With r2SCAN, we obtain for Au<sub>3</sub>VTe<sub>4</sub> (P-43m, no. 215) (on the lattice of Ag3VTe4) an average nearest-neighbor distance of 2.666 Å and an Au-site bond length averaged over the 4 nearest neighbours of 2.729 Å. Calculations on Sc<sub>2</sub>Ni<sub>2</sub>Te (P-6m2, no. 187) (on the lattice of Y2Ni2Te) with PBEsol yield an average nearest-neighbor distance of 2.703 Å and a Sc-site bond length averaged over the 9 nearest neighbours of 2.972 Å. With HSE06, we obtain for LiSc2NbO6 (R3) (+4.5% biaxial strain in the (0001) plane, other dimensions held) an average nearest-neighbor distance of 2.026 Å, a minimum first-shell distance around O of 1.918 Å and a longest center-to-vertex distance in the O coordination polyhedron of 2.290 Å. Calculations on Hf<sub>2</sub>N<sub>2</sub>Se (Immm, no. 71) (on the lattice of Hf2N2S) with HSE06 yield an average nearest-neighbor distance of 2.212 Å and a Se-site bond length averaged over the 4 nearest neighbours of 2.677 Å. Calculations on MgTe (R3m, no. 160) (+1% biaxial strain in the (0001) plane, other dimensions held) with r2SCAN yield an average nearest-neighbor distance of 2.817 Å, a minimum first-shell distance around Te of 2.816 Å and a longest center-to-vertex distance in the Te coordination polyhedron of 2.822 Å. Calculations on 2H-SnS2 (P-3m1) (+0.75% shear strain between [1-100] and [0001]) with r2SCAN+D3(BJ) yield an average nearest-neighbor distance of 2.568 Å, a minimum first-shell distance around S of 2.568 Å and a longest center-to-vertex distance in the S coordination polyhedron of 2.570 Å. With PBEsol, we obtain for TaRu (Pmmn) (on the lattice of MoRu) an average nearest-neighbor distance of 2.582 Å and a Ta-site bond length averaged over the 12 nearest neighbours of 2.746 Å. With r2SCAN, we obtain for Mo<sub>4</sub>W<sub>5</sub> (P-3m1, no. 164) (+4.5% shear strain between [1-100] and [0001]) an average nearest-neighbor distance of 2.719 Å, a minimum first-shell distance around Mo of 2.718 Å and a longest center-to-vertex distance in the Mo coordination polyhedron of 2.779 Å. With r2SCAN, we obtain for PbSn<sub>5</sub>Se<sub>6</sub> (C2/m, no. 12) (+3.6% shear strain between [001] and [010]) an average nearest-neighbor distance of 2.970 Å, a minimum first-shell distance around Pb of 3.037 Å and a longest center-to-vertex distance in the Pb coordination polyhedron of 3.100 Å. Calculations on BaTiP<sub>2</sub> (R-3m, no. 166) (on the lattice of BaZrP2) with r2SCAN yield an average nearest-neighbor distance of 2.805 Å and a Ti-site bond length averaged over the 6 nearest neighbours of 2.653 Å. Calculations on NiPd<sub>2</sub>Zn (Fm-3m, no. 225) (on the lattice of NiAu2Zn) with r2SCAN yield an average nearest-neighbor distance of 2.670 Å and a Pd-site bond length averaged over the 8 nearest neighbours of 2.670 Å. With HSE06, we obtain for SrZnSeO<sub>5</sub> (C2/c, no. 15) (on the lattice of SrZnTeO5) an average nearest-neighbor distance of 1.928 Å and a Se-site bond length averaged over the 6 nearest neighbours of 1.844 Å. With r2SCAN, we obtain for MgPtPdSi (Pmmm) (on the lattice of MgPtPdGe) an average nearest-neighbor distance of 2.703 Å and a Si-site bond length averaged over the 12 nearest neighbours of 2.800 Å. Calculations on In<sub>4</sub>N<sub>3</sub>As (Pm, no. 6) (on the lattice of In4N3P) with r2SCAN yield an average nearest-neighbor distance of 2.203 Å and an As-site bond length averaged over the 4 nearest neighbours of 2.514 Å. With r2SCAN, we obtain for ordered Cd<sub>0.25</sub>Zn<sub>0.75</sub>S (Amm2, no. 38) (+1.6% biaxial strain in the (001) plane, other dimensions held) an average nearest-neighbor distance of 2.383 Å, a minimum first-shell distance around Cd of 2.508 Å and a longest center-to-vertex distance in the Cd coordination polyhedron of 2.522 Å. Calculations on ordered Mg<sub>0.5</sub>Cd<sub>0.5</sub>SiAs<sub>2</sub> (I-4, no. 82) (+2.4% uniaxial strain along [110], other dimensions held) with r2SCAN yield an average nearest-neighbor distance of 2.442 Å, a minimum first-shell distance around Mg of 2.627 Å and a longest center-to-vertex distance in the Mg coordination polyhedron of 2.649 Å. Calculations on SiSe<sub>2</sub> (P-3m1, no. 164) (on the lattice of SiS2) with r2SCAN+D3(BJ) yield an average nearest-neighbor distance of 2.380 Å and a Se-site bond length averaged over the 3 nearest neighbours of 2.380 Å. Calculations on PdAlTe4 (C2/m) (-2.4% biaxial strain in the (001) plane, other dimensions held) with r2SCAN yield an average nearest-neighbor distance of 2.701 Å, a minimum first-shell distance around Te of 2.667 Å and a longest center-to-vertex distance in the Te coordination polyhedron of 2.759 Å. Calculations on ordered Sn<sub>0.25</sub>Si<sub>0.25</sub>Ge<sub>0.5</sub> (P3m1, no. 156) (+4.5% uniaxial strain along [1-100], other dimensions held) with r2SCAN yield an average nearest-neighbor distance of 2.497 Å, a minimum first-shell distance around Sn of 2.609 Å and a longest center-to-vertex distance in the Sn coordination polyhedron of 2.678 Å. Calculations on LuSbO4 (Cmmm) (on the lattice of ScSbO4) with r2SCAN yield an average nearest-neighbor distance of 1.970 Å and a Lu-site bond length averaged over the 6 nearest neighbours of 2.135 Å. With r2SCAN, we obtain for Na<sub>2</sub>SrSbH (P4/mmm, no. 123) (on the lattice of Na2CaSbH) an average nearest-neighbor distance of 2.552 Å and a Sr-site bond length averaged over the 2 nearest neighbours of 2.510 Å. Calculations on CaYNi<sub>2</sub> (P4/mmm, no. 123) (on the lattice of CaYPt2) with r2SCAN yield an average nearest-neighbor distance of 2.942 Å and a Ni-site bond length averaged over the 14 nearest neighbours of 3.223 Å. With HSE06, we obtain for Cu<sub>2</sub>HgBrCl<sub>2</sub>I (P1, no. 1) (+1.6% biaxial strain in the (001) plane, other dimensions held) an average nearest-neighbor distance of 2.449 Å, a minimum first-shell distance around Cl of 2.332 Å and a longest center-to-vertex distance in the Cl coordination polyhedron of 2.358 Å. Calculations on BaIrNiCu (R3m) (+1.6% biaxial strain in the (0001) plane, other dimensions held) with r2SCAN yield an average nearest-neighbor distance of 2.603 Å, a minimum first-shell distance around Ni of 2.491 Å and a longest center-to-vertex distance in the Ni coordination polyhedron of 2.535 Å. Calculations on Ti<sub>6</sub>HfNb<sub>2</sub>In<sub>3</sub> (Cmmm, no. 65) (+2.4% biaxial strain in the (001) plane, other dimensions held) with r2SCAN yield an average nearest-neighbor distance of 2.878 Å, a minimum first-shell distance around Ti of 2.827 Å and a longest center-to-vertex distance in the Ti coordination polyhedron of 3.560 Å. With PBEsol, we obtain for PbZnSeTe (Cc, no. 9) (on the lattice of CdZnSeTe) an average nearest-neighbor distance of 2.574 Å and a Pb-site bond length averaged over the 4 nearest neighbours of 3.046 Å. Calculations on Co<sub>2</sub>AlSi<sub>2</sub> (P-3m1, no. 164) (+3% biaxial strain in the (0001) plane, other dimensions held) with r2SCAN yield an average nearest-neighbor distance of 2.294 Å, a minimum first-shell distance around Al of 2.428 Å and a longest center-to-vertex distance in the Al coordination polyhedron of 2.428 Å. With r2SCAN, we obtain for RbBeP (P6<sub>3</sub>/mmc, no. 194) (on the lattice of KBeP) an average nearest-neighbor distance of 2.560 Å and a Rb-site bond length averaged over the 18 nearest neighbours of 3.487 Å. With r2SCAN, we obtain for Na<sub>2</sub>CdCl<sub>4</sub> (Cmmm, no. 65) (on the lattice of Na2CdBr4) an average nearest-neighbor distance of 2.752 Å and a mean first-shell distance at the Cl site of 2.874 Å. Calculations on Ta<sub>3</sub>Mo<sub>5</sub> (Fmmm, no. 69) (on the lattice of W3Mo5) with r2SCAN yield an average nearest-neighbor distance of 2.735 Å and a Ta-site bond length averaged over the 8 nearest neighbours of 2.735 Å. With r2SCAN, we obtain for In<sub>6</sub>AlAs<sub>7</sub> (I-4m2, no. 119) (on the lattice of In6AlP7) an average nearest-neighbor distance of 2.520 Å and an As-site bond length averaged over the 4 nearest neighbours of 2.531 Å. With HSE06, we obtain for MnZrF<sub>6</sub> (Fm-3m, no. 225) (on the lattice of MnTiF6) an average nearest-neighbor distance of 1.971 Å and a Zr-site bond length averaged over the 6 nearest neighbours of 1.966 Å.